{"compound": "monoclinic In6Al2N7As", "space_group": "Cm, No. 8", "method": "RPBE", "density of states within about 0.4 eV of the Fermi energy [states/eV per atom]": 0.058}
{"compound": "3R-MoSSe", "space_group": "R3m", "system": "+2% biaxial strain in the (0001) plane", "method": "GW (G0W0 from PBE)", "computed minimum direct energy gap [eV]": 1.892}